Calculated properties

When Na2SnZrTe4 (P2/m) is calculated with r²SCAN, the minimum optical phonon frequency ω_min at the Γ point (imaginary modes negative) is 41.31 cm⁻¹.